First-principles data

Within r2SCAN, a complex of Al replacing Zr and an interstitial H atom (Al_Zr–Hᵢ) in monoclinic ZrO₂ (space group P2₁/c, #14) (in the q = 0 charge state) is found to have a Zr Bader charge averaged over 2 atoms located 3.8 Å from the center of the defect of 2.66 e.